DFT results

InGaZnO4 (amorphous), Zn atom (bonded to 4 O; 2.19 Å from the defect) at an O vacancy (charge 0; the missing O was bonded to 1 In and 3 Zn; nearest metals In at 1.6 Å, Zn at 1.8 Å, Zn at 2.2 Å, Zn at 2.6 Å and In at 3.2 Å)
functional: HSE06 on r2SCAN geometries
remark: such values missed their lab check; a learned potential made the glass
quadrupole coupling C_Q of ⁶⁷Zn: 36.3 MHz